Computed values

[HSE06 ΔSCF on r2SCAN+rVV10 geometries] amorphous Al2O3 surface with OH at an areal density of 7.2 nm⁻², C atom (bonded to 2 H, O and C; one of 4 alike) of intact adsorbed Si(OEt)4, adsorption density 0.45 nm⁻² (remark: its lab check passed, but had no case like this; one small patch, and a learned potential made the glass; the surface is metastable, as it has a lower form): core-level C 1s binding energy (from the vacuum level of the adsorbate-free surface, calibrated to one measured line) = 292.16 eV
[r2SCAN ΔSCF on r2SCAN+rVV10 geometries] bare (110)-oriented tungsten surface, C atom (bonded to 3 C, and to W of the surface) of intact adsorbed Pt(MeCp)Me3, adsorption density 0.88 nm⁻² (remark: its lab check passed, but had no case like this; partly dissociated, with a bond stretched by over 18%; at best metastable, as a reacted form is lower): core-level C 1s binding energy (from the Fermi level, calibrated to one measured line) = 284.60 eV
[PBEsol ΔSCF on r2SCAN+rVV10 geometries] AlN(10-10) (clean surface), C atom (in C6H16NSi; bonded to H, 2 C and N; one of 2 alike) of reacted SiH3(NiPr2) (split into C6H16NSi (on Al and N) and H (on Al)), adsorption density 1.08 nm⁻² (remark: its lab check passed, but had no case like this; other products may be lower): core-level C 1s binding energy (from the vacuum level of the adsorbate-free surface, calibrated to one measured line) = 291.65 eV
[r2SCAN ΔSCF on r2SCAN+rVV10 geometries] Ge(100)-(2×1) with every dimer capped by one SH and one H, the SH groups aligned on one side of the row, C atom (in C2H5Zn; bonded to 3 H and C) of the adsorbed product of the step S-H* + ZnEt2 → S-ZnEt* + C2H6, adsorption density 0.78 nm⁻² (remark: its lab check passed, but had no case like this; the product may have lower forms): core-level C 1s binding energy (from the vacuum level of the adsorbate-free surface, calibrated to one measured line) = 289.35 eV
[HSE06 ΔSCF on r2SCAN+rVV10 geometries] OH-terminated m-HfO2(-111) (terminal OH: 2.3 nm⁻², bridging OH: 2.3 nm⁻²), C atom (in C6H19N3OTa; bonded to 3 H and N; one of 6 alike) of the adsorbed product of the step O-Ta(NMe2)4* + H2O → O-Ta(NMe2)3(OH)* + HNMe2 (earlier: Ta(NMe2)5 binds at O-H and loses NMe2 as HNMe2), adsorption density 0.76 nm⁻² (remark: its lab check passed, but had no case like this; the product may have lower forms): core-level C 1s binding energy (from the vacuum level of the adsorbate-free surface, calibrated to one measured line) = 290.53 eV
[HSE06 ΔSCF on r2SCAN+rVV10 geometries] bare GaN(10-10), C atom (bonded to H, 2 C and Co; one of 5 alike) of intact adsorbed CoCp(CO)2, coverage 1.01 per nm² (remark: its lab check passed, but had no case like this): core-level C 1s binding energy (from the vacuum level of the adsorbate-free surface, calibrated to one measured line) = 290.20 eV
[HSE06 ΔSCF on r2SCAN+rVV10 geometries] hydroxylated (001) face of anatase-phase TiO2 bearing 4.7 terminal OH groups per square nanometer, C atom (in C2H4O; bonded to 3 H and C) of reacted MeCHO (turned into C2H5O2 (with OH from the slab, on Ti)), adsorption density 0.78 nm⁻² (remark: the real surface's full reconstruction is left out; other products may be lower): core-level C 1s binding energy (from the vacuum level of the adsorbate-free surface, calibrated to one measured line) = 290.15 eV
[r2SCAN ΔSCF on r2SCAN+rVV10 geometries] α-cristobalite SiO2(101) with 4.9 Q³ silanols/nm², C atom (in C9H24N3O3Zr; bonded to 2 H, N and C; one of 2 alike) of the adsorbed product of the step O-Zr(NEtMe)3* + O3 → O-Zr(NEtMe)2(NMeCHMe-OOOH)* (earlier: Zr(NEtMe)4 binds at O-H and loses NEtMe as HNEtMe), adsorption density 0.61 nm⁻² (remark: its lab check passed, but had no case like this; the product may have lower forms): core-level C 1s binding energy (from the vacuum level of the adsorbate-free surface, calibrated to one measured line) = 290.71 eV
[PBEsol ΔSCF on r2SCAN+rVV10 geometries] amorphous InGaZnO4 surface with OH at an areal density of 6.9 nm⁻², C atom (in C8H20N2OTa; bonded to 3 H and C; one of 5 alike) of the adsorbed product of the step O-Ta(NtBu)(NEt2)2* + H2O → O-Ta(NtBu)(NEt2)(OH)* + HNEt2 (earlier: Ta(NtBu)(NEt2)3 binds at O-H and loses NEt2 as HNEt2), adsorption density 0.86 nm⁻² (remark: its lab check passed, but had no case like this; one small patch, and a learned potential made the glass; the surface is metastable, as it has a lower form; the product may have lower forms): core-level C 1s binding energy (from the vacuum level of the adsorbate-free surface, calibrated to one measured line) = 289.06 eV
[r2SCAN ΔSCF on r2SCAN+rVV10 geometries] hydroxylated m-ZrO2(-111) slab with 4.5 bridge-bonded OH per nm² of surface, C atom (in C5H5Zr; bonded to H, 2 C and Zr; one of 5 alike) of the adsorbed product of the step O-H* + (O)2Zr(C5H5)(NMe2)* → (O)3Zr(C5H5)* + HNMe2 (earlier: ZrCp(NMe2)3 binds at O-H and loses NMe2 as HNMe2, then the grafted group loses NMe2 as HNMe2 to another O-H), adsorption density 0.75 nm⁻² (remark: its lab check passed, but had no case like this; the product may have lower forms): core-level C 1s binding energy (from the vacuum level of the adsorbate-free surface, calibrated to one measured line) = 289.54 eV
[PBEsol ΔSCF on r2SCAN+rVV10 geometries] RuAl(110) (clean surface), C atom (bonded to H and 2 C, and to Ru of the surface; one of 4 alike) of intact adsorbed (benzene)(1,3-cyclohexadiene)ruthenium, adsorption density 1.00 nm⁻² (remark: its lab check passed, but had no case like this; partly dissociated, with a bond stretched by over 18%; at best metastable, as a reacted form is lower): core-level C 1s binding energy (from the Fermi level, calibrated to one measured line) = 284.08 eV
[RPBE ΔSCF on r2SCAN+rVV10 geometries] bare (111)-oriented platinum surface, C atom (in CH3; bonded to 3 H, and to Pt of the surface; one of 3 alike) of the adsorbed product of the step AlMe2* → AlMe* + Me* (earlier: AlMe3 monomer dissociates at its bond to Me), adsorption density 0.94 nm⁻² (remark: its lab check passed, but had no case like this; one Me had left the Al atom beforehand, which the equation doesn't show; the program warned about the relaxation's electronic state; the product may have lower forms): core-level C 1s binding energy (from the Fermi level, calibrated to one measured line) = 282.96 eV
[PBEsol ΔSCF on r2SCAN+rVV10 geometries] beta-Ga2O3 (010) (clean surface), C atom (bonded to O and 2 C) of intact adsorbed acetylacetone (enol), adsorption density 0.73 nm⁻² (remark: its lab check passed, but had no case like this; the surface is metastable, as it has a lower form; at best metastable, as a reacted form is lower; a bond of the surface opens; less sure, as electrons probably drifted into a level that the hole pulls down): core-level C 1s binding energy (from the vacuum level of the adsorbate-free surface, calibrated to one measured line) = 292.71 eV
[PBEsol ΔSCF on r2SCAN+rVV10 geometries] Si0.5Ge0.5(100), with OH on each dimer's Si and H on its Ge, on alternate sides of the row, C atom (in C2H5Zn; bonded to 2 H, C and Zn) of reacted ZnEt2 (split into C2H5Zn (on Ge and O) and C2H5 (on Si)), coverage 0.82 per nm² (remark: its lab check passed, but had no case like this; one random arrangement of the alloy; other products may be lower): core-level C 1s binding energy (from the vacuum level of the adsorbate-free surface, calibrated to one measured line) = 288.42 eV
[HSE06 ΔSCF on r2SCAN+rVV10 geometries] bare diamond(100), with symmetric dimers (2×1), surface C atom (bonded to 3 C, and to Mo of the adsorbate; level with the adsorbate-free surface's top heavy atom; one of 2 alike) beside intact adsorbed MoO2Cl2, coverage 0.99 per nm² (remark: its lab check passed, but had no case like this; partly dissociated, with a bond stretched by over 18%): core-level C 1s binding energy (from the vacuum level of the adsorbate-free surface, calibrated to one measured line) = 289.87 eV, core-level C 1s binding-energy shift (relative to the substrate's own line) = -1.13 eV
[r2SCAN ΔSCF on r2SCAN+rVV10 geometries] TiN(111) slab capped by a complete layer of NH in place of the next N plane, C atom (in C8H24N4Ta; bonded to 3 H and N; one of 8 alike) of the adsorbed product of the step N-H* + Ta(NMe2)5 → N-Ta(NMe2)4* + HNMe2, adsorption density 1.08 nm⁻² (remark: its lab check passed, but had no case like this; an idealized termination; the product may have lower forms; the hole is probably overscreened in this small cell): core-level C 1s binding energy (from the Fermi level, calibrated to one measured line) = 286.27 eV
[HSE06 ΔSCF on r2SCAN+rVV10 geometries] wurtzite ZnO(10-10) hydroxylated to 3.0 terminal and 3.0 bridging OH plus 3.0 adsorbed H2O per nm², C atom (in C8H24N4Ta; bonded to 3 H and N; one of 8 alike) of the adsorbed product of the step O-H* + Ta(NMe2)5 → O-Ta(NMe2)4* + HNMe2, adsorption density 0.75 nm⁻² (remark: its lab check passed, but had no case like this; the product may have lower forms): core-level C 1s binding energy (from the vacuum level of the adsorbate-free surface, calibrated to one measured line) = 289.91 eV
[r2SCAN ΔSCF on r2SCAN+rVV10 geometries] GaAs(110) (clean surface), C atom (in CH3O; bonded to 3 H and O) of the adsorbed product of the step MeOH → OMe* + H* (MeOH dissociates at a bond to H), adsorption density 0.74 nm⁻² (remark: its lab check passed, but had no case like this; the product may have lower forms): core-level C 1s binding energy (from the vacuum level of the adsorbate-free surface, calibrated to one measured line) = 290.42 eV
[HSE06 ΔSCF on r2SCAN+rVV10 geometries] bare bixbyite In2O3(111), C atom (bonded to 3 H and N; one of 4 alike) of intact adsorbed SiMe2(NMe2)2, coverage 0.56 per nm² (remark: its lab check passed, but had no case like this): core-level C 1s binding energy (from the vacuum level of the adsorbate-free surface, calibrated to one measured line) = 291.58 eV
[RPBE ΔSCF on r2SCAN+rVV10 geometries] bare (110)-oriented tantalum surface, C atom (in CH2O; bonded to 2 H and O, and to 2 Ta of the surface) of the adsorbed product of the step OMe* → H2C=O* + H* (earlier: OMe is adsorbed alone), adsorption density 0.81 nm⁻² (remark: the product may have lower forms): core-level C 1s binding energy (from the Fermi level, calibrated to one measured line) = 285.27 eV
[PBEsol ΔSCF on r2SCAN+rVV10 geometries] beta-Si3N4 (0001) (clean surface), C atom (in CO; bonded to O, and to N and Si of the surface) of reacted Mo(CO)6 (split into C5MoO5 (on N and Si) and CO (on N and Si)), adsorption density 0.67 nm⁻² (remark: its lab check passed, but had no case like this; the surface is metastable, as it has a lower form; other products may be lower; less sure, as electrons probably drifted into a level that the hole pulls down): core-level C 1s binding energy (from the vacuum level of the adsorbate-free surface, calibrated to one measured line) = 292.67 eV
[PBEsol ΔSCF on r2SCAN+rVV10 geometries] bare (111)-oriented copper surface, C atom (bonded to 2 H and 2 C; one of 2 alike) of intact adsorbed trimethyl(pyrrolidino)silane, adsorption density 0.67 nm⁻² (remark: its lab check passed, but had no case like this): core-level C 1s binding energy (from the Fermi level, calibrated to one measured line) = 284.68 eV
[PBEsol ΔSCF on r2SCAN+rVV10 geometries] bare Ru(0001), C atom (bonded to H and 2 C, and to Ru of the surface) of intact adsorbed 2,2,6,6-tetramethyl-3,5-heptanedione (enol), coverage 0.63 per nm² (remark: its lab check passed, but had no case like this): core-level C 1s binding energy (from the Fermi level, calibrated to one measured line) = 284.33 eV
[PBEsol ΔSCF on r2SCAN+rVV10 geometries] 2×1-reconstructed Si(100) slab with both atoms of every dimer singly F-terminated, C atom (in C4H10Al; bonded to 3 H and C; one of 2 alike) of reacted AlEt3 (split into C4H10AlF (with F from the slab, on F) and C2H5 (on Si)), adsorption density 0.85 nm⁻² (remark: its lab check passed, but had no case like this; other products may be lower): core-level C 1s binding energy (from the vacuum level of the adsorbate-free surface, calibrated to one measured line) = 290.06 eV
[RPBE ΔSCF on r2SCAN+rVV10 geometries] bare Ir(111), C atom (bonded to 3 H and C; one of 6 alike) of intact adsorbed W(NtBu)2(NMe2)2, coverage 0.63 per nm² (remark: its lab check passed, but had no case like this; a charge-transfer final state, so the main line may lie higher): core-level C 1s binding energy (from the Fermi level, calibrated to one measured line) = 284.92 eV
[HSE06 ΔSCF on r2SCAN+rVV10 geometries] MgO(100) (clean surface), C atom (in a molecule with no bond to the surface; bonded to 3 H and C; one of 2 alike) of intact adsorbed Ru(EtCp)2, adsorption density 0.71 nm⁻² (remark: its lab check passed, but had no case like this): core-level C 1s binding energy (from the vacuum level of the adsorbate-free surface, calibrated to one measured line) = 289.51 eV
[PBEsol ΔSCF on r2SCAN+rVV10 geometries] bare Rh(111), C atom (bonded to 3 H and O; one of 4 alike) of intact adsorbed Ti(OMe)4, coverage 1.01 per nm² (remark: its lab check passed, but had no case like this): core-level C 1s binding energy (from the Fermi level, calibrated to one measured line) = 285.34 eV
[HSE06 ΔSCF on r2SCAN+rVV10 geometries] hydroxylated hexagonal La2O3(0001), with 10.0 OH per nm², C atom (bonded to O and 2 C) of intact adsorbed hexafluoroacetylacetone (enol), coverage 0.83 per nm² (remark: its lab check passed, but had no case like this; one of several forms of this termination; the surface is metastable, as it has a lower form; a bond of the surface opens; a little less sure, as it converged slowly): core-level C 1s binding energy (from the vacuum level of the adsorbate-free surface, calibrated to one measured line) = 290.48 eV
[r2SCAN ΔSCF on r2SCAN+rVV10 geometries] bare (0001)-oriented cobalt surface, C atom (bonded to O and Ru, and to 3 Co of the surface; one of 2 alike) of intact adsorbed tricarbonyl(1,3-cyclohexadiene)ruthenium, adsorption density 1.19 nm⁻² (remark: its lab check passed, but had no case like this): core-level C 1s binding energy (from the Fermi level, calibrated to one measured line) = 285.22 eV